Simulation summary

Compound & System & Theory & Remark & Energy relative to the wurtzite film [meV per formula unit] \\
\hline
layered hexagonal (held flat) AlN with Ca on 16.7% of the cation sites and Zr on 16.7% of the cation sites & clamped to the wurtzite phase's (0001) plane at +2% biaxial strain, one quasi-random Al32Ca8Zr8N48 cell & HSE06 on r2SCAN+rVV10 geometries & not checked against measurements & 197.6 \\